[transition-state theory on HSE06-D3(BJ)//r²SCAN+rVV10] a-HfO2 slab with 6.7 surface OH per nm², reaction Ru(tmm)(CO)3 → Ru(tmm)(CO)2* + CO (Ru(tmm)(CO)3 = tricarbonyl(trimethylenemethane)ruthenium) at a full inhibitor layer of acetic acid (bound by AcOH + OH* → C2H3O2* + H2O; 6.7 per nm²), less one molecule per cell,, at a gas pressure of 10 Pa, in a 1.19 nm² simulation cell (remark: not checked against measurements; a surface atom is drawn up, over an unknown barrier; from a constrained structure, not a true saddle; one patch of a glass that a learned potential made; with estimated vibrations): log k (base 10, k in s⁻¹) for the surface reaction from the adsorbed state at 250 °C = -35.7
[rev-vdW-DF2] N–O bond cleavage in adsorbed NO on Ru(10-11), leaving N* and O*: transition-state N–O bond length for the bond being broken = 1.68 Å, absolute value of the transition-state imaginary frequency, frozen slab = 469 cm^-1, q_ads(TS), net Bader charge = -1.16 e, ΔZPE‡ (forward) = -0.04 eV
[r²SCAN on r²SCAN+rVV10 geometries] bare W(110), reacted Ti(NMe2)4 (split into C8H23N4Ti (on W) and H (on W)), coverage 0.88 per nm² (remark: other products may be lower): adsorbate-modified work function = 3.01 eV
[r²SCAN-D4//ωB97X-D3(BJ)] splitting of a free CH3CHF molecule into neutral C2H3F and H fragments, parent molecule: 1-fluoroethyl radical (remark: not checked against measurements): 0 K bond dissociation energy = 1.73 eV
[r²SCAN] amorphous In-Ga-Zn oxide (In:Ga:Zn = 5:1:6), Zn atom (bonded to 4 O; 3.55 Å from the defect) at interstitial H (charge -1; as a hydroxyl; nearest metals Zn at 2.4 Å, Zn at 2.5 Å, In at 2.6 Å, In at 2.6 Å and In at 3.1 Å) (remark: such values missed their lab check; a learned potential made the glass; it may ionize in a larger cell; metals trap two of the electrons, and in HSE06 such forms are almost never as stable as charge +1; includes a lasting rearrangement of the glass): electric quadrupole interaction constant C_Q(⁶⁷Zn) = -20.6 MHz, quadrupole asymmetry parameter η = 0.46
[HSE06] monoclinic Ga2O3, Ge–O defect pair (Ge_Ga–O_i), most favourable atomic arrangement for each defect charge (remark: the pair may not be bound; the supercell may bias an open shell's anisotropy; not checked against measurements): E_f(strained) − E_f(unstrained) for q = +2 at EF = E_VBM, hydrostatic ΔV/V0 = -1.5% = 155 meV, E_f(strained) − E_f(unstrained) for q = +2 at EF = E_VBM, hydrostatic ΔV/V0 = +1.5% = -154 meV, change in defect formation energy at -2% biaxial strain in the (001) plane for charge state +2, with the Fermi level at the VBM = 295 meV, change in defect formation energy at +2% biaxial strain in the (001) plane for charge state +2, with the Fermi level at the VBM = -66 meV, ΔE^f (q = +2, EF = Ev, σ ∥ [100], ε = -1%) = 17 meV, ΔE^f (q = +2, EF = Ev, σ ∥ [100], ε = +1%) = -16 meV
[r²SCAN-D4//ωB97X-D3(BJ)] the gas-phase dissociative ionization e⁻ + BH3(CO) → BH3 + CO⁺ + 2 e⁻ (remark: not checked against measurements): 0 K thermochemical limit for the reaction = 15.32 eV
[ωB97X-D3(BJ)] gaseous Ti(OtBu)2, name: bis(tert-butoxo)titanium: energy of zero-point vibrations = 6.865 eV
[r²SCAN] zinc-blende GaAs (F-43m), Sc on Ga's site: Bader charge on Sc for defect charge state q = 0 = 1.67 e
[LAK on r²SCAN geometries] In-Zn-O in the amorphous phase (In:Zn at. ratio 1:3), Zn atom (neighbours O at 1.91, 1.95 and 1.96 Å; nearest metal Zn at 2.84 Å; 2.03 Å from the defect) at an O vacancy (charge +1; the missing O was bonded to 1 In and 3 Zn; nearest metals Zn at 1.9 Å, Zn at 2.0 Å, Zn at 2.1 Å, In at 2.2 Å and Zn at 3.1 Å) (remark: not checked against measurements; a learned potential made the glass; it may ionize in a larger cell; the isotropic part lacks core polarization; this form is never the stable one in HSE06): ⁶⁷Zn isotropic hf coupling = 52.1 MHz, ⁶⁷Zn hyperfine tensor eigenvalue closest to zero = 44.1 MHz, principal value of A(⁶⁷Zn) with the second-largest magnitude = 48.0 MHz, ⁶⁷Zn hyperfine coupling Azz (largest-magnitude principal value) = 64.2 MHz
[ωB97M-V//ωB97X-D3(BJ)] splitting of a free FeOBr molecule into neutral FeBr and O fragments (remark: not checked against measurements; unsure, as CCSD(T) disagrees; a ground state's spin is unsure): 0 K bond dissociation energy = 4.46 eV
[PBE0-D3(BJ)//ωB97X-D3(BJ)] gas-phase dissociative ionization e⁻ + Al(Me-amd) → Al⁺ + Me-amd + 2 e⁻, Me-amd: N,N'-dimethylacetamidinato (remark: not checked against measurements): 0 K thermochemical limit for the reaction = 10.32 eV